trigonal Ba₃Se₂Po (space group #164) by optB88-vdW (remark: doubtful: it includes the strain energy of another functional's geometry) → formation energy -2.02 eV/atom
cubic TaMo₃C₄ (space group #221) by MS-B86bl → formation energy 0.01 eV/atom
tetragonal La₄AlInO (space group #107) by HSE → formation energy -1.12 eV/atom
trigonal Nb₅V₃C₃N₅ (space group #156) by WC → formation energy -1.04 eV/atom
InGaAl2N4 (space group P3m1), O substituting for N (site 7 of 8), 1 in 24 by BLYP → calculated widest gap near the Fermi level 0.787 eV, calculated gap between filled and empty levels 0.000 eV
TiVGe (space group I4/mmm), (001) surface, 20.8 Å film by DFT-LDA → work function 3.78 eV
Ti4InGeN2 (space group P-6m2), (11-20) surface, 7.6 Å film by r²SCAN+SOC → density of states within about 0.2 eV of the Fermi level 0.530 states/eV per atom
hexagonal TiMoAlN (space group #186), W substitutional on Mo (WMo), 1 in 8 by GGA-PBEsol → substitution energy 0.38 eV
hexagonal Zr₃RhGa₅ (space group #189), (101̄0) facet, 5.7 Å film by HSE (remark: doubtful: it includes the strain energy of another functional's geometry) → surface energy 1.73 J/m2
1T-VTe₂ (space group #164), Sb substitutional on vanadium (Sb_{V}), 1 in 9 by HSE06+D3(BJ) → density of states within about 0.4 eV of the Fermi level 0.315 states/eV per atom, spin polarisation near the Fermi level 19.19 %, net spin moment of the cell 11.72 μB, largest spin moment on one atom 1.913 μB
orthorhombic Sr₂IrAuIn₄ (space group #38), neutral In on the Au site (InAu), 32-atom cell, from the pure elements by HSE (remark: doubtful: it includes the strain energy of another functional's geometry) → formation energy 0.89 eV
tetragonal In₃Ga₂Te₅ (space group #139), (110) facet, 12.1 Å film by HSEsol → calculated band gap 0.00 eV
ZrRhAu (space group I4mm), (100) surface, 8.5 Å film by GGA-PBEsol → surface energy 2.15 J/m2
monoclinic ScClI₂ (space group #12) by HISS → calculated smallest direct gap 3.563 eV
orthorhombic Ti₄GaC₂ (space group #63), neutral Ga on the C site (GaC), 42-atom cell, from the pure elements by r²SCAN → formation energy 3.95 eV
Al3Ga3As2Sb4 (space group C222) by SevenNet-l3i5 (machine-learned potential) → bulk modulus 53 GPa
hexagonal HfCrP (space group #189) by r²SCAN → lattice constant a 6.602 Å, lattice constant c 3.367 Å, density 10.25 g/cm³, mean distance to the nearest neighbour 2.481 Å, mean distance from P to its 6 nearest neighbours 2.501 Å
tetragonal Ba₂Bi (space group #139), (100) facet, 7.8 Å film by r²SCAN → surface energy 0.46 J/m2
rhombohedral BiSbAs₂ (space group #160) by r²SCAN+D3(BJ) → lattice constant a 4.013 Å, lattice constant c 24.16 Å
Ti4Ir7Si6 (space group Im-3m), Nb substituting for Ti, 1 in 8 by GGA-PBEsol → lattice constant a 7.859 Å, mean distance from the doped site to its 12 nearest neighbours 2.810 Å, change in volume per atom 0.336 %
trigonal Ir₃Si₂ (space group #164), Cu substitutional on Ir (CuIr) (11-fold site), 1 in 18 by HSE → density of states within about 0.4 eV of the Fermi level 0.178 states/eV per atom
tetragonal Ga₂BAs₃ (space group #119), neutral As on the B site (AsB), 54-atom cell by DFT-LDA → calculated gap between filled and empty levels 0.000 eV
rhombohedral InBiSe₂ (space group #166), (101̄0) facet, 8.5 Å film by PET-OMat-S (machine-learned potential) → surface energy 0.29 J/m2
tetragonal ZnAl₂Se₄ (space group #121), (101) facet, 14.6 Å film by GGA-PBEsol → electron affinity 4.06 eV
epsilon-FeSi-type NiSi, Ti substitutional on Ni (TiNi), 1 in 16 by r²SCAN+rVV10 (remark: doubtful: the average over energy may be far from the value at the Fermi level itself, and can even change the other way) → density of states within about 0.4 eV of the Fermi level 0.305 states/eV per atom
orthorhombic Ga₃AlN₄ (space group #25), C substitutional on N (CN) (next to 1 Al and 3 Ga), 1 in 16 by DSH → calculated gap between filled and empty levels 1.683 eV, net spin moment of the cell 1 μB, largest spin moment on one atom 0.334 μB
monoclinic Sn₂Ge₃ (space group #8), neutral O interstitial (Oᵢ), 30-atom cell, Sn-rich by SevenNet-0 (machine-learned potential) → formation energy -1.78 eV
LiMgN (space group F-43m), (110) surface, 8.8 Å film by DFT-LDA → ionization potential 4.36 eV
cubic Ra₂PbTeO₆ (space group #225), (110) facet, 6.2 Å film by HSE → electron affinity 2.15 eV
Ba2Zn (space group I4/mcm), (101) surface, 13.7 Å film by PBEsol+D3(BJ) → calculated band gap 0.00 eV
monoclinic BaSn₅Te₆ (space group #12), (010) facet, 13.6 Å film by HSE → calculated smallest direct gap 0.973 eV
trigonal TiTaW₂ (space group #164), neutral Ti on the W site (TiW) (next to 4 Ta, 3 Ti and 1 W), 36-atom cell, from the pure elements by r²SCAN → formation energy 0.22 eV